Calculated properties

At the HSE06+rVV10 on r2SCAN+rVV10 geometries level, one Pt atom on free-standing monolayer 1H-MoS2 with two S vacancies, one in each face and as close as they can be, at 4% biaxial tension (remark: the same calculation in r2SCAN+rVV10 missed its lab check; may not be converged) shows a transition-state energy relative to the isolated atom, for passage through the sheet of -5.89 eV and a relative energy of the pass-through transition state (zero: adatom on pristine sheet) of -2.74 eV.
At the HSE06-D3(BJ) on r2SCAN+rVV10 geometries level, one Se atom on free-standing graphene with a divacancy whose 4 rim atoms each carry one H (remark: r2SCAN+rVV10 missed the one such barrier measured; partly strain, at r2SCAN+rVV10's lattice constant) shows an energy of the penetration transition state with respect to the isolated atom of 1.06 eV.
At the RPBE-D3(0) on r2SCAN+rVV10 geometries level, one H atom on free-standing monolayer H-phase WS$_2$ with the closest cross-face pair of S vacancies (remark: r2SCAN+rVV10 missed the one such barrier measured; partly strain, at r2SCAN+rVV10's lattice constant) shows an energy of the penetration transition state with respect to the isolated atom of -1.78 eV, an energy relative to ½ H$_2$ at the transition state for passing through of 0.50 eV and an energy at the transition state for passing through, with respect to adsorption on the pristine sheet of -1.32 eV.
At the rev-vdW-DF2 on r2SCAN+rVV10 geometries level, Co/1H-MoSe$_2$ free-standing monolayer with a four-Se vacancy cluster made of two adjacent empty columns (one Co atom) (remark: the same calculation in r2SCAN+rVV10 missed its lab check; the path didn't fully converge) shows a transition-state energy relative to the isolated atom, for passage through the sheet of -3.47 eV and a relative energy of the pass-through transition state (zero: adatom on pristine sheet) of -1.14 eV.
According to RPBE on r2SCAN+rVV10 geometries, single Sc adatom on a free-standing pristine InSe monolayer (remark: the same calculation in r2SCAN+rVV10 missed its lab check) has a transition-state energy relative to the isolated atom, for passage through the sheet of -1.67 eV.
At the RPBE-D3(0) on r2SCAN+rVV10 geometries level, one N atom on free-standing monolayer H-phase WS$_2$ with the closest cross-face pair of S vacancies (remark: r2SCAN+rVV10 missed the one such barrier measured; bonds of the sheet break open; partly strain, at r2SCAN+rVV10's lattice constant) shows an energy of the penetration transition state with respect to the isolated atom of -5.82 eV, an energy relative to ½ N$_2$ at the transition state for passing through of -0.79 eV and an energy at the transition state for passing through, with respect to adsorption on the pristine sheet of -4.58 eV.
At the HSE06-D3(BJ) on r2SCAN+rVV10 geometries level, a single S atom on suspended monolayer h-BN with a tetravacancy formed by removing one N and its three nearest neighbours, its 6 edge atoms substituted by O (remark: r2SCAN+rVV10 missed the one such barrier measured; a lower path may be missing; partly strain, at r2SCAN+rVV10's lattice constant) shows an energy of the penetration transition state with respect to the isolated atom of 0.78 eV and an energy at the transition state for passing through, with respect to adsorption on the pristine sheet of 1.56 eV.
According to RPBE on r2SCAN+rVV10 geometries, one Re atom on suspended single-layer 1H-WSe$_2$ with one O substituting for Se on the upper side (remark: the same calculation in r2SCAN+rVV10 missed its lab check) has a transition-state energy relative to the isolated atom, for passage through the sheet of -0.09 eV and a relative energy of the pass-through transition state (zero: adatom on pristine sheet) of -0.02 eV.
According to rev-vdW-DF2 on r2SCAN+rVV10 geometries, one Zn atom on free-standing monolayer 1T-PtSe2 with one Pt vacancy (remark: the same calculation in r2SCAN+rVV10 missed its lab check; may not be converged; the highest hop lies on one face, not in the crossing) has a transition-state energy relative to the isolated atom, for passage through the sheet of 0.03 eV and a relative energy of the pass-through transition state (zero: adatom on pristine sheet) of 0.00 eV.
According to rev-vdW-DF2 on r2SCAN+rVV10 geometries, one Nb atom on free-standing monolayer 1H-MoS2 with O in place of both S atoms of one column (remark: the same calculation in r2SCAN+rVV10 missed its lab check) has a transition-state energy relative to the isolated atom, for passage through the sheet of -1.74 eV and a relative energy of the pass-through transition state (zero: adatom on pristine sheet) of 1.23 eV.
At the rev-vdW-DF2 on r2SCAN+rVV10 geometries level, a single nitrogen atom on a suspended graphene membrane with one six-membered ring removed and the 6 pore-rim atoms replaced by oxygen (remark: r2SCAN+rVV10 missed the one such barrier measured; bonds of the sheet break open; partly strain, at r2SCAN+rVV10's lattice constant) shows an energy of the penetration transition state with respect to the isolated atom of -1.92 eV, an energy relative to ½ N$_2$ at the transition state for passing through of 3.19 eV and an energy at the transition state for passing through, with respect to adsorption on the pristine sheet of -1.14 eV.